DFT results

crystal & space group & system & method & remark & electron effective mass [electron masses] & lab value \\
\hline
BaInAlO4 (barium indium aluminum oxide) & R3m & - & PBEsol & - & 0.32 & - \\
Ba2TiSnO6 (barium titanium tin oxide) & P4/mmm & +4.5% uniaxial strain along [110], other dimensions held & PBEsol & - & 0.29 & - \\
cubic PbZrO3 & Pm-3m & - & PBEsol & - & 0.27 & - \\
ordered Sn0.75Si0.25O2 & Immm & +2.25% biaxial strain in the (001) plane, other dimensions held & rSCAN & - & 0.21 & - \\
GeSi4C5 & I-4 & - & GLLB-SC & doubtful & 0.31 & - \\
PbLaScO4 (lead lanthanum scandium oxide) & I4mm & +3% uniaxial strain along [001] & PBEsol & - & 0.42 & - \\
LaAgTa2O7 (lanthanum silver tantalum oxide) & I-4m2 & -3% uniaxial strain along [110] & PBEsol & - & 0.51 & - \\
Pb3ZrTi2O9 (lead zirconium titanium oxide) & P4mm & +1.5% biaxial strain in the (001) plane & PBE+U & - & 1.05 & - \\
SiO2 & Ima2 & +0.5% biaxial strain in the (001) plane & r2SCAN & - & 0.59 & SiO2 (amorphous): electron mass = 0.5 m_e (film, tunnelling effective mass, thermally grown thin oxide, Fowler-Nordheim tunnelling) \\
ordered Ga0.5Al0.5N & P3m1 & +2% uniaxial strain along [1-100] & GLLB-SC & - & 0.25 & - \\
ordered Sn0.5Ge0.5Se0.75Te0.25 & Pm & -0.8% uniaxial strain along [010] & GLLB-SC & - & 0.32 & - \\
ZnSiN2 & R3m & at 15 GPa & PBE+D3(BJ) & - & 0.44 & - \\